Within r2SCAN, an In atom (bonded to 6 O; 3.38 Å from the defect) at interstitial H (charge -1; as a hydroxyl; nearest metals In at 2.4 Å, In at 2.5 Å, In at 2.8 Å, In at 2.9 Å and In at 2.9 Å) in amorphous indium gallium zinc oxide with an atomic ratio of In:Ga:Zn = 4:1:1 (remark: not checked against measurements; a learned potential made the glass; it may ionize in a larger cell; metals trap two of the electrons, and in HSE06 such forms are almost never as stable as charge +1; includes a lasting rearrangement of the glass; without the cell's charged background, about 0.2 eV higher per unit of positive charge; with the core hole its sign may differ) is found to have an initial-state In 1s core-level shift (CLS) from the mean In binding energy in the defect-free film of 0.18 eV and an initial-state contribution to the In 1s binding energy shift, referenced to the same atom with no defect present of 0.03 eV.
the ruthenium–tin neutral-atom pair in isolation (lowest-energy electronic state found) was studied in scalar-relativistic r2SCAN, where its highest occupied molecular orbital energy at a separation of 1.4 Å equals -3.88 eV, its highest occupied molecular orbital energy at a separation of 1.5 Å equals -3.83 eV, its highest occupied molecular orbital energy at a separation of 1.6 Å equals -3.54 eV, its highest occupied molecular orbital energy at a separation of 1.8 Å equals -4.35 eV, its highest occupied molecular orbital energy at a separation of 2 Å equals -4.37 eV and its highest occupied molecular orbital energy at a separation of 2.2 Å equals -4.23 eV.
Within optB86b-vdW on r2SCAN geometries, a neutral Al vacancy in CuAl2 (space group I4/mcm) (remark: not checked against measurements) is found to have an E_f (bulk Al reference) of 1.39 eV.
Within r2SCAN+rVV10, CN substituting for Te in freestanding monolayer 2H-MoTe2 (remark: such values missed their lab check) is found to have an E(-/2-) - E_VBM of 1.70 eV, an E_CBM - E(-/2-) of -0.52 eV and an ε(-1/-2) − E_vac of -3.38 eV.
Within scalar-relativistic MP2, the manganese–germanium neutral-atom pair in isolation (collision: head-on, energy: CM frame, electronic state: lowest found) (remark: not checked against measurements) is found to have a distance of closest approach r_0 at E = 3000 eV of 0.3812 Å.
Within r2SCAN+rVV10, the reaction [C6H13S]* + HfCl4 → Cl* + [C6H13S]HfCl3* at a full inhibitor layer of hexanethiol (bound by HexSH → C6H13S* + ½ H2; 5.7 per nm²), less one molecule per cell, on bare Ru(0001) (1.57 nm² cell) is found to have an interatomic distance between the reacting hafnium and sulfur atoms at the transition state of 2.52 Å, an interatomic distance between the reacting hafnium and chlorine atoms at the transition state of 3.07 Å, an interatomic distance between the reacting chlorine and ruthenium atoms at the transition state of 2.50 Å and an interatomic distance between the reacting sulfur and ruthenium atoms at the transition state of 3.05 Å.
Within RPBE//rev-vdW-DF2, the reaction Ni(dmap)2* → Ni(dmap)* + dmap* on Ni/Si-terminated NiSi(111) (dmap: 1-dimethylamino-2-propoxide) (remark: this method puts whole depositions too far uphill) is found to have a reaction energy at infinite separation of the adsorbed species of -3.35 eV.
Within transition-state theory on rev-vdW-DF2//r2SCAN+rVV10, the reaction O-H* + Ru(EtCp)(dmpd) → O-Ru(EtCp)* + Hdmpd (Ru(EtCp)(dmpd) = (2,4-dimethylpentadienyl)(ethylcyclopentadienyl)ruthenium) at a full inhibitor layer of butylphosphonic acid (bound by BuPO3H2 + OH* → PC4H10O3* + H2O; 3.4 per nm²) on amorphous SiO2 surface with an OH density of 4.1 nm⁻² (supercell area 1.45 nm², p_gas = 10 Pa) (remark: not checked against measurements; from a constrained structure, not a true saddle; one patch of a glass that a learned potential made; the slab has a lower form; with estimated vibrations) is found to have a log k (base 10, k in s⁻¹) for the surface reaction from the adsorbed state at 250 °C of -21.6.
Ni segregated to the Σ3 (111)[1-10] symmetric tilt GB in body-centred cubic Mo (solute coverage 1.45 atoms/nm²) was studied in RPBE (remark: the same calculation in r2SCAN missed its lab check), where its E_seg at the most stable site (reference: most stable site in bulk Mo, negative = bound) equals -1.35 eV.
Within PBEsol, the perovskite phase of CaTiO3 ((110) film, biaxial ε_∥ = -2%, SG Pnma, pc axes a ≤ b) (remark: not checked against measurements) is found to have an a-axis length of 3.808 Å, a cell parameter along the b axis of 3.808 Å, a unit-cell dimension c of 3.728 Å, a V_cell/Z of 54.00 Å³, an avg. ∠M–X–M (X = anion linking MX₆ octahedra) of 152.9 degrees and a largest departure of a unit-cell angle from 90° of 2.4 degrees.
a freestanding (101)-oriented tetragonal ZrO2 (P42/nmc) thin film with a thickness of 5 cation layers (H2O adsorbed on both surfaces at 6 per 45 Å² each, indexed to lattice parameters 3.6, 3.6 and 5.2 Å) was studied in LDA on r2SCAN+rVV10 geometries (remark: the same calculation in r2SCAN+rVV10 missed its lab check), where its surface energy γ (mean of both faces, relative to the crystal and free H2O at 0 K) equals -1.44 J/m2 and its E_ads per H2O on the clean slab (negative if exothermic) equals -1.349 eV.
Within transition-state theory on HSE06-D3(BJ)//r2SCAN+rVV10, the reaction O-H* + Hf(OtBu)4 → O-Hf(OtBu)3* + tBuOH (Hf(OtBu)4 = tetrakis(tert-butoxo)hafnium) at a full inhibitor layer of acetylacetone (enol) (bound by Hacac + OH* → C5H7O2* + H2O; 3.3 per nm²) on amorphous HfO2 surface with an OH density of 6.7 nm⁻² (supercell area 1.19 nm², p_gas = 10 Pa) (remark: not checked against measurements; crowded by its periodic images; from a constrained structure, not a true saddle; one patch of a glass that a learned potential made; with estimated vibrations) is found to have a log k (base 10, k in s⁻¹) for the surface reaction from the adsorbed state at 250 °C of -31.8.
An O atom (bonded to 2 Ga and 1 Zn; 3.94 Å from the defect) at an O vacancy (charge +2; the missing O was bonded to 2 Ga and 1 Zn; nearest metals Ga at 2.3 Å, Ga at 2.8 Å, Zn at 3.4 Å and In at 4.0 Å) in amorphous InGaZnO4 of low density (5.24 g/cm³) was studied in r2SCAN (remark: such values missed their lab check; a learned potential made the glass), where its C_Q (e²qQ/h) of ¹⁷O equals 5.54 MHz and its electric-field-gradient (EFG) asymmetry η equals 0.42.
The Ti self-interstitial in TiSi2 (space group Cmcm) (displacing one Si atom from its lattice site) was studied in RPBE + dilute-defect thermodynamics (remark: not checked against measurements), where its E_f,eff (low T, stoichiometric composition) equals 5.55 eV.
the gas-phase reaction SiMe3Cl → SiMe3 + Cl was studied in PBE0-D3(BJ), where its R(Si-Cl_LG) in the reactant, LG = leaving group equals 2.082 Å, its total Wiberg-Mayer bond order to the leaving ligand equals 0.85, its relaxed force constant (1/compliance constant) of the scissile bond equals 248 N/m, its net Bader charge on the leaving group in the reactant equals -0.79 e and its bond snapping energy (electronic, unrelaxed fragments) equals 490 kJ mol⁻¹.
the aqueous cleavage of the Sn-O bond of Sn(OH)3-OSn(OH)3 (a cluster model of SnO2) by oxalic acid (explicit solvation by 3 further H2O, 1 mol dm⁻³ etchant, mechanism in which the metal first coordinates the new ligand) was studied in B3LYP-D4/C-PCM (remark: this method missed its lab check; rough, as its top isn't a saddle; the metal has fewer neighbors than in many solids, so may react far more easily than its film; the metal may hold too few waters; ωB97M-V's barriers on metals are below measured ones; forms with a further bridge, which can be much lower, were left out), where its increase in Gibbs energy at 25 °C across the pair of points setting the barrier in ωB97M-V equals 61.2 kJ mol⁻¹.
MnCl(CO)2 → Mn(CO)2 + Cl (gas phase) was studied in PBE0-D3(BJ)//ωB97X-D3(BJ) (remark: not checked against measurements), where its energy required to break the bond at T = 0 K equals 4.12 eV.
Within LAK on r2SCAN geometries, an O vacancy holding one H (charge 0; as H on metal; the missing O was bonded to 2 Ga and 1 Zn; nearest metals Ga at 1.8 Å, Ga at 2.0 Å, Zn at 2.4 Å, Ga at 3.6 Å and Ga at 3.7 Å) in amorphous GaZnO_x (Ga/Zn = 1/1) (remark: not checked against measurements; a learned potential made the glass; this form is never the stable one in HSE06) is found to have a square root of the second central moment of the full EPR spectrum due to In, Ga and H hyperfine interactions of 14.0 mT, a standard deviation of the complete electron paramagnetic resonance line shape from hyperfine coupling to all indium, gallium and hydrogen nuclei but the single largest contributor of 3.6 mT and a spin-density participation ratio normalised to a cell of about 160 atoms of 0.037.
Within LAK ΔSCF on r2SCAN geometries, an O atom (neighbours In at 2.07 Å (which has 6 O), In at 2.09 Å (6 O), In at 2.12 Å (5 O)) in amorphous In-Ga-Zn oxide (In:Ga:Zn = 1:2:1) (defect-free, quenched sample 1) (remark: not checked against measurements; a learned potential made the glass) is found to have an oxygen 1s core-level binding energy minus its mean value in the film without defects of -0.84 eV.
A surface Zn atom (bonded to 3 O, and to S of the adsorbate; 1.3 Å below the adsorbate-free surface's top heavy atom; one of 2 alike) beside the adsorbed product of the step OH* + EtSH → SEt* + H2O on hydroxylated (0001) surface of wurtzite ZnO with 5.6 bridging OH groups per nm² (θ = 0.92 nm⁻²) was studied in r2SCAN+rVV10 (remark: the slab has an unscreened polarization field; the product may have lower forms), where its shortest Zn-O bond distance equals 1.95 Å, its maximum Zn–O bond length equals 2.01 Å and its r(Zn_surf–S_ads) equals 2.40 Å.
Tetrakis(dimethylamido)hafnium adsorbed on a full inhibitor layer of C6H6 (bound by C6H6 → C6H5* + ½ H2; 2.7 per nm²) on bare W(110) slab (1.48 nm² supercell) was studied in transition-state theory on optB88-vdW//r2SCAN+rVV10 (remark: not checked against measurements; with estimated vibrations), where its Arrhenius parameter E_a of molecular desorption at 250 °C equals 0.97 eV, its log10 of the molecular desorption rate constant in s⁻¹ at 150 °C equals 7.5, its log10 of the molecular desorption rate constant in s⁻¹ at 250 °C equals 9.8 and its log10 of the molecular desorption rate constant in s⁻¹ at 350 °C equals 11.2.
gaseous RuCp(CO)2⁻ (singlet, anion of: dicarbonyl(cyclopentadienyl)ruthenium) was studied in ωB97X-D3(BJ), where its net atomic charge of ruthenium in the Hirshfeld scheme equals 0.12 e, its net Hirshfeld charge on the C₅H₅ ligand equals -0.46 e and its Hirshfeld partial charge on each coordinated CO equals -0.33 e.
splitting of chemisorbed SiBrN(CH3)2 into adsorbed SiN(CH3)2 and a bromine adatom on Si-terminated TaSi2(10-12) was studied in optB88-vdW//rev-vdW-DF2 (remark: not checked against measurements), where its reaction energy at infinite separation of the adsorbed species equals -0.15 eV.
the Σ51 (117)[1-10] symmetric tilt grain boundary in rock-salt TiN was studied in PBEsol (remark: not checked against measurements), where its GB energy equals 2.537 J/m2.